Q: What does r2SCAN with spin–orbit coupling give for hole carriers in IrBiP [P21/c, no. 14] (remark: The undoped crystal's own electrons and holes change the coefficient by 10 μV/K or more up to 10¹⁸ per cm³ at 300 K, up to 10¹⁹ at 600 K and up to 10²⁰ at 900 K, and the second set's often at heavier doping and lower temperature too. Those values, of which some even have their sign reversed, hang on the gap, and on giving electrons and holes the same relaxation time. r2SCAN usually makes a gap too narrow. HSE06 gives these bands a gap of 0.44 eV)?
A: The thermoelectric power at 600 K and a carrier density of 1e+18 cm⁻³ is 40 μV K⁻¹, the thermoelectric power at 600 K and a carrier density of 1e+19 cm⁻³ is 181 μV K⁻¹, the thermoelectric power at 600 K and a carrier density of 1e+20 cm⁻³ is 230 μV K⁻¹ and the thermoelectric power at 600 K and a carrier density of 1e+21 cm⁻³ is 85 μV K⁻¹.

Q: What does r2SCAN with spin–orbit coupling give for holes in BaSr2GaO4F [I4/mcm]?
A: The thermoelectric power at 600 K and a carrier density of 1e+18 cm⁻³ is 784 μV K⁻¹, the thermoelectric power at 600 K and a carrier density of 1e+19 cm⁻³ is 586 μV K⁻¹, the thermoelectric power at 600 K and a carrier density of 1e+20 cm⁻³ is 388 μV K⁻¹ and the thermoelectric power at 600 K and a carrier density of 1e+21 cm⁻³ is 192 μV K⁻¹.

Q: What does r2SCAN with spin–orbit coupling give for hole carriers in cadmium(II) sulfide [P63mc, no. 186]?
A: The thermoelectric power at 600 K and a carrier density of 1e+18 cm⁻³ is 678 μV K⁻¹, the thermoelectric power at 600 K and a carrier density of 1e+19 cm⁻³ is 480 μV K⁻¹, the thermoelectric power at 600 K and a carrier density of 1e+20 cm⁻³ is 287 μV K⁻¹ and the thermoelectric power at 600 K and a carrier density of 1e+21 cm⁻³ is 123 μV K⁻¹.

Task: estimate the r2SCAN with spin–orbit coupling result for n-type carriers in CaThBr6 [Pmma, no. 51] (remark: The electrons are so heavy that they may hop rather than move in bands, which the calculation assumes).
Answer: thermoelectric power at 600 K and a carrier density of 1e+18 cm⁻³ -784 μV K⁻¹, thermoelectric power at 600 K and a carrier density of 1e+19 cm⁻³ -585 μV K⁻¹, thermoelectric power at 600 K and a carrier density of 1e+20 cm⁻³ -386 μV K⁻¹ and thermoelectric power at 600 K and a carrier density of 1e+21 cm⁻³ -182 μV K⁻¹

Task: estimate the HSE06 with spin–orbit coupling result for hole carriers in ZnSiSb2 [I-42d, no. 122].
Answer: thermoelectric power at 600 K and a carrier density of 1e+18 cm⁻³ 488 μV K⁻¹, thermoelectric power at 600 K and a carrier density of 1e+19 cm⁻³ 296 μV K⁻¹ and thermoelectric power at 600 K and a carrier density of 1e+20 cm⁻³ 134 μV K⁻¹

Task: estimate the r2SCAN with spin–orbit coupling result for hole carriers in BaBi2F12 [P-1, no. 2] (remark: The holes are so heavy that they may hop rather than move in bands, which the calculation assumes).
Answer: thermoelectric power at 600 K and a carrier density of 1e+18 cm⁻³ 909 μV K⁻¹, thermoelectric power at 600 K and a carrier density of 1e+19 cm⁻³ 711 μV K⁻¹, thermoelectric power at 600 K and a carrier density of 1e+20 cm⁻³ 512 μV K⁻¹ and thermoelectric power at 600 K and a carrier density of 1e+21 cm⁻³ 314 μV K⁻¹

Q: What does r2SCAN with spin–orbit coupling give for hole carriers in TiCoRuAl [F-43m, no. 216] (remark: The undoped crystal's own electrons and holes change the coefficient by 10 μV/K or more up to 10¹⁹ per cm³ at 300 K, up to 10²⁰ at 600 K and up to 10²⁰ at 900 K, and the second set's often at heavier doping and lower temperature too. Those values hang on the gap, and on giving electrons and holes the same relaxation time. HSE06 gives these bands a gap of 0.80 eV)?
A: The thermoelectric power at 600 K and a carrier density of 1e+18 cm⁻³ is 6 μV K⁻¹, the thermoelectric power at 600 K and a carrier density of 1e+19 cm⁻³ is 34 μV K⁻¹, the thermoelectric power at 600 K and a carrier density of 1e+20 cm⁻³ is 143 μV K⁻¹ and the thermoelectric power at 600 K and a carrier density of 1e+21 cm⁻³ is 61 μV K⁻¹.

Task: estimate the r2SCAN with spin–orbit coupling result for n-type carriers in ordered CuTe0.5Se1.5 [Cc, no. 9] (remark: The undoped crystal's own electrons and holes change the coefficient by 10 μV/K or more up to 10¹⁹ per cm³ at 600 K and up to 10²⁰ at 900 K, and the second set's often at heavier doping and lower temperature too. Those values hang on the gap, and on giving electrons and holes the same relaxation time. r2SCAN usually makes a gap too narrow. HSE06 gives these bands a gap of 0.97 eV).
Answer: thermoelectric power at 600 K and a carrier density of 1e+18 cm⁻³ -197 μV K⁻¹, thermoelectric power at 600 K and a carrier density of 1e+19 cm⁻³ -363 μV K⁻¹, thermoelectric power at 600 K and a carrier density of 1e+20 cm⁻³ -213 μV K⁻¹ and thermoelectric power at 600 K and a carrier density of 1e+21 cm⁻³ -94 μV K⁻¹

Q: What does r2SCAN with spin–orbit coupling give for hole carriers in magnesium selenate [Pnma, no. 62]?
A: The thermoelectric power at 600 K and a carrier density of 1e+18 cm⁻³ is 763 μV K⁻¹, the thermoelectric power at 600 K and a carrier density of 1e+19 cm⁻³ is 565 μV K⁻¹, the thermoelectric power at 600 K and a carrier density of 1e+20 cm⁻³ is 368 μV K⁻¹ and the thermoelectric power at 600 K and a carrier density of 1e+21 cm⁻³ is 176 μV K⁻¹.

Q: What does HSE06 with spin–orbit coupling give for n-type carriers in AgSn2TeS3 [R-3m, no. 166]?
A: The thermoelectric power at 600 K and a carrier density of 1e+18 cm⁻³ is -300 μV K⁻¹, the thermoelectric power at 600 K and a carrier density of 1e+19 cm⁻³ is -400 μV K⁻¹, the thermoelectric power at 600 K and a carrier density of 1e+20 cm⁻³ is -225 μV K⁻¹ and the thermoelectric power at 600 K and a carrier density of 1e+21 cm⁻³ is -70 μV K⁻¹.

Task: estimate the r2SCAN with spin–orbit coupling result for hole carriers in Mg3Sn(CO3)4 [R32, no. 155] (remark: The holes are so heavy that they may hop rather than move in bands, which the calculation assumes).
Answer: thermoelectric power at 600 K and a carrier density of 1e+18 cm⁻³ 802 μV K⁻¹, thermoelectric power at 600 K and a carrier density of 1e+19 cm⁻³ 604 μV K⁻¹, thermoelectric power at 600 K and a carrier density of 1e+20 cm⁻³ 405 μV K⁻¹ and thermoelectric power at 600 K and a carrier density of 1e+21 cm⁻³ 205 μV K⁻¹

Task: estimate the HSE06 with spin–orbit coupling result for hole carriers in monoclinic potassium hexachlorotellurate.
Answer: thermoelectric power at 600 K and a carrier density of 1e+18 cm⁻³ 741 μV K⁻¹, thermoelectric power at 600 K and a carrier density of 1e+19 cm⁻³ 542 μV K⁻¹, thermoelectric power at 600 K and a carrier density of 1e+20 cm⁻³ 345 μV K⁻¹ and thermoelectric power at 600 K and a carrier density of 1e+21 cm⁻³ 151 μV K⁻¹

Q: What does r2SCAN with spin–orbit coupling give for n-type carriers in K2ScSi4O10F [I4/m, no. 87]?
A: The thermoelectric power at 600 K and a carrier density of 1e+18 cm⁻³ is -504 μV K⁻¹, the thermoelectric power at 600 K and a carrier density of 1e+19 cm⁻³ is -308 μV K⁻¹, the thermoelectric power at 600 K and a carrier density of 1e+20 cm⁻³ is -132 μV K⁻¹ and the thermoelectric power at 600 K and a carrier density of 1e+21 cm⁻³ is -53 μV K⁻¹.

Task: estimate the HSE06 with spin–orbit coupling result for hole carriers in Y4Ti3O12 [P-1, no. 2].
Answer: thermoelectric power at 600 K and a carrier density of 1e+18 cm⁻³ 729 μV K⁻¹, thermoelectric power at 600 K and a carrier density of 1e+19 cm⁻³ 530 μV K⁻¹, thermoelectric power at 600 K and a carrier density of 1e+20 cm⁻³ 332 μV K⁻¹ and thermoelectric power at 600 K and a carrier density of 1e+21 cm⁻³ 137 μV K⁻¹

Task: estimate the HSE06 with spin–orbit coupling result for n-type carriers in M-yttrium tantalate [C2/c, no. 15].
Answer: thermoelectric power at 600 K and a carrier density of 1e+18 cm⁻³ -724 μV K⁻¹, thermoelectric power at 600 K and a carrier density of 1e+19 cm⁻³ -526 μV K⁻¹, thermoelectric power at 600 K and a carrier density of 1e+20 cm⁻³ -329 μV K⁻¹ and thermoelectric power at 600 K and a carrier density of 1e+21 cm⁻³ -146 μV K⁻¹

Task: estimate the HSE06 with spin–orbit coupling result for hole carriers in Ca4Al2Si2O11 [C2, no. 5].
Answer: thermoelectric power at 600 K and a carrier density of 1e+18 cm⁻³ 830 μV K⁻¹, thermoelectric power at 600 K and a carrier density of 1e+19 cm⁻³ 631 μV K⁻¹, thermoelectric power at 600 K and a carrier density of 1e+20 cm⁻³ 433 μV K⁻¹ and thermoelectric power at 600 K and a carrier density of 1e+21 cm⁻³ 231 μV K⁻¹

Task: estimate the r2SCAN with spin–orbit coupling result for hole carriers in ordered SnSe0.5S1.5 [Pm, no. 6] (remark: The undoped crystal's own electrons and holes change the coefficient by 10 μV/K or more up to 10¹⁸ per cm³ at 900 K, and the second set's often at heavier doping and lower temperature too. Those values hang on the gap, and on giving electrons and holes the same relaxation time. r2SCAN usually makes a gap too narrow. HSE06 gives these bands a gap of 1.75 eV).
Answer: thermoelectric power at 600 K and a carrier density of 1e+18 cm⁻³ 670 μV K⁻¹, thermoelectric power at 600 K and a carrier density of 1e+19 cm⁻³ 472 μV K⁻¹, thermoelectric power at 600 K and a carrier density of 1e+20 cm⁻³ 280 μV K⁻¹ and thermoelectric power at 600 K and a carrier density of 1e+21 cm⁻³ 128 μV K⁻¹

Q: What does r2SCAN with spin–orbit coupling give for n-type carriers in BaHf(AsO4)2 [C2/m, no. 12]?
A: The thermoelectric power at 600 K and a carrier density of 1e+18 cm⁻³ is -637 μV K⁻¹, the thermoelectric power at 600 K and a carrier density of 1e+19 cm⁻³ is -439 μV K⁻¹, the thermoelectric power at 600 K and a carrier density of 1e+20 cm⁻³ is -245 μV K⁻¹ and the thermoelectric power at 600 K and a carrier density of 1e+21 cm⁻³ is -74 μV K⁻¹.

Q: What does r2SCAN with spin–orbit coupling give for hole carriers in alpha-platinum(IV) oxide [P-3m1, no. 164]?
A: The thermoelectric power at 600 K and a carrier density of 1e+18 cm⁻³ is 820 μV K⁻¹, the thermoelectric power at 600 K and a carrier density of 1e+19 cm⁻³ is 622 μV K⁻¹, the thermoelectric power at 600 K and a carrier density of 1e+20 cm⁻³ is 423 μV K⁻¹ and the thermoelectric power at 600 K and a carrier density of 1e+21 cm⁻³ is 226 μV K⁻¹.

Q: What does HSE06 with spin–orbit coupling give for hole carriers in ordered CdSe0.5S0.5 [P3m1, no. 156]?
A: The thermoelectric power at 600 K and a carrier density of 1e+18 cm⁻³ is 576 μV K⁻¹, the thermoelectric power at 600 K and a carrier density of 1e+19 cm⁻³ is 381 μV K⁻¹, the thermoelectric power at 600 K and a carrier density of 1e+20 cm⁻³ is 208 μV K⁻¹ and the thermoelectric power at 600 K and a carrier density of 1e+21 cm⁻³ is 85 μV K⁻¹.

Task: estimate the r2SCAN with spin–orbit coupling result for hole carriers in ordered Mg2Ge0.5Si0.5 [P4/mmm, no. 123] (remark: The undoped crystal's own electrons and holes change the coefficient by 10 μV/K or more up to 10¹⁹ per cm³ at 600 K and up to 10²⁰ at 900 K, and the second set's often at heavier doping and lower temperature too. Those values hang on the gap, and on giving electrons and holes the same relaxation time. r2SCAN usually makes a gap too narrow. HSE06 gives these bands a gap of 0.39 eV).
Answer: thermoelectric power at 600 K and a carrier density of 1e+18 cm⁻³ 93 μV K⁻¹, thermoelectric power at 600 K and a carrier density of 1e+19 cm⁻³ 385 μV K⁻¹, thermoelectric power at 600 K and a carrier density of 1e+20 cm⁻³ 249 μV K⁻¹ and thermoelectric power at 600 K and a carrier density of 1e+21 cm⁻³ 89 μV K⁻¹

Task: estimate the r2SCAN with spin–orbit coupling result for n-type carriers in ZnCo2Se4 [Fd-3m, no. 227] (remark: The undoped crystal's own electrons and holes change the coefficient by 10 μV/K or more up to 10¹⁸ per cm³ at 300 K, up to 10¹⁹ at 600 K and up to 10²⁰ at 900 K, and the second set's often at heavier doping and lower temperature too. Those values hang on the gap, and on giving electrons and holes the same relaxation time. r2SCAN usually makes a gap too narrow. HSE06 gives these bands a gap of 0.91 eV).
Answer: thermoelectric power at 600 K and a carrier density of 1e+18 cm⁻³ -175 μV K⁻¹, thermoelectric power at 600 K and a carrier density of 1e+19 cm⁻³ -292 μV K⁻¹, thermoelectric power at 600 K and a carrier density of 1e+20 cm⁻³ -321 μV K⁻¹ and thermoelectric power at 600 K and a carrier density of 1e+21 cm⁻³ -153 μV K⁻¹

Task: estimate the r2SCAN with spin–orbit coupling result for hole carriers in Ag2Ti4O9 [C2/m, no. 12].
Answer: thermoelectric power at 600 K and a carrier density of 1e+18 cm⁻³ 742 μV K⁻¹, thermoelectric power at 600 K and a carrier density of 1e+19 cm⁻³ 544 μV K⁻¹, thermoelectric power at 600 K and a carrier density of 1e+20 cm⁻³ 345 μV K⁻¹ and thermoelectric power at 600 K and a carrier density of 1e+21 cm⁻³ 139 μV K⁻¹

Task: estimate the HSE06 with spin–orbit coupling result for hole carriers in CaZn3(CO3)4 [R32, no. 155].
Answer: thermoelectric power at 600 K and a carrier density of 1e+18 cm⁻³ 763 μV K⁻¹, thermoelectric power at 600 K and a carrier density of 1e+19 cm⁻³ 564 μV K⁻¹, thermoelectric power at 600 K and a carrier density of 1e+20 cm⁻³ 368 μV K⁻¹ and thermoelectric power at 600 K and a carrier density of 1e+21 cm⁻³ 180 μV K⁻¹

Q: What does HSE06 with spin–orbit coupling give for n-type carriers in W2MoSe4S2 [P3m1, no. 156]?
A: The thermoelectric power at 600 K and a carrier density of 1e+18 cm⁻³ is -512 μV K⁻¹, the thermoelectric power at 600 K and a carrier density of 1e+19 cm⁻³ is -314 μV K⁻¹ and the thermoelectric power at 600 K and a carrier density of 1e+20 cm⁻³ is -124 μV K⁻¹.

Task: estimate the r2SCAN with spin–orbit coupling result for hole carriers in holmium oxysulfide [P-3m1, no. 164].
Answer: thermoelectric power at 600 K and a carrier density of 1e+18 cm⁻³ 674 μV K⁻¹, thermoelectric power at 600 K and a carrier density of 1e+19 cm⁻³ 476 μV K⁻¹, thermoelectric power at 600 K and a carrier density of 1e+20 cm⁻³ 283 μV K⁻¹ and thermoelectric power at 600 K and a carrier density of 1e+21 cm⁻³ 112 μV K⁻¹

Q: What does r2SCAN with spin–orbit coupling give for electrons in Al(IO3)3 [P63]?
A: The thermoelectric power at 600 K and a carrier density of 1e+18 cm⁻³ is -676 μV K⁻¹, the thermoelectric power at 600 K and a carrier density of 1e+19 cm⁻³ is -478 μV K⁻¹, the thermoelectric power at 600 K and a carrier density of 1e+20 cm⁻³ is -286 μV K⁻¹ and the thermoelectric power at 600 K and a carrier density of 1e+21 cm⁻³ is -116 μV K⁻¹.

Q: What does HSE06 with spin–orbit coupling give for n-type carriers in titanium trisulfide [Cmcm, no. 63]?
A: The thermoelectric power at 600 K and a carrier density of 1e+18 cm⁻³ is -598 μV K⁻¹, the thermoelectric power at 600 K and a carrier density of 1e+19 cm⁻³ is -400 μV K⁻¹, the thermoelectric power at 600 K and a carrier density of 1e+20 cm⁻³ is -210 μV K⁻¹ and the thermoelectric power at 600 K and a carrier density of 1e+21 cm⁻³ is -72 μV K⁻¹.

Task: estimate the r2SCAN with spin–orbit coupling result for n-type carriers in HfAuIn [F-43m, no. 216] (remark: The undoped crystal's own electrons and holes change the coefficient by 10 μV/K or more up to 10¹⁹ per cm³ at 600 K and up to 10²⁰ at 900 K, and the second set's often at heavier doping and lower temperature too. Those values hang on the gap, and on giving electrons and holes the same relaxation time. HSE06 gives these bands a gap of 0.51 eV).
Answer: thermoelectric power at 600 K and a carrier density of 1e+18 cm⁻³ -274 μV K⁻¹, thermoelectric power at 600 K and a carrier density of 1e+19 cm⁻³ -374 μV K⁻¹, thermoelectric power at 600 K and a carrier density of 1e+20 cm⁻³ -210 μV K⁻¹ and thermoelectric power at 600 K and a carrier density of 1e+21 cm⁻³ -71 μV K⁻¹

Q: What does r2SCAN with spin–orbit coupling give for hole carriers in huntite-type dysprosium aluminium borate (remark: The holes are so heavy that they may hop rather than move in bands, which the calculation assumes)?
A: The thermoelectric power at 600 K and a carrier density of 1e+18 cm⁻³ is 892 μV K⁻¹, the thermoelectric power at 600 K and a carrier density of 1e+19 cm⁻³ is 694 μV K⁻¹, the thermoelectric power at 600 K and a carrier density of 1e+20 cm⁻³ is 496 μV K⁻¹ and the thermoelectric power at 600 K and a carrier density of 1e+21 cm⁻³ is 302 μV K⁻¹.

Q: What does r2SCAN with spin–orbit coupling give for holes in ZrGeTe4 [Cmc21] (remark: The undoped crystal's own electrons and holes change the coefficient by 10 μV/K or more up to 10¹⁹ per cm³ at 600 K and up to 10¹⁹ at 900 K, and the second set's often at heavier doping and lower temperature too. Those values, of which some even have their sign reversed, hang on the gap, and on giving electrons and holes the same relaxation time. r2SCAN usually makes a gap too narrow. HSE06 gives these bands a gap of 0.62 eV)?
A: The thermoelectric power at 600 K and a carrier density of 1e+18 cm⁻³ is 154 μV K⁻¹, the thermoelectric power at 600 K and a carrier density of 1e+19 cm⁻³ is 310 μV K⁻¹, the thermoelectric power at 600 K and a carrier density of 1e+20 cm⁻³ is 169 μV K⁻¹ and the thermoelectric power at 600 K and a carrier density of 1e+21 cm⁻³ is 65 μV K⁻¹.

Task: estimate the HSE06 result for hole carriers in Sm2O2Se [P-3m1, no. 164].
Answer: thermoelectric power at 600 K and a carrier density of 1e+18 cm⁻³ 656 μV K⁻¹, thermoelectric power at 600 K and a carrier density of 1e+19 cm⁻³ 458 μV K⁻¹, thermoelectric power at 600 K and a carrier density of 1e+20 cm⁻³ 263 μV K⁻¹ and thermoelectric power at 600 K and a carrier density of 1e+21 cm⁻³ 88 μV K⁻¹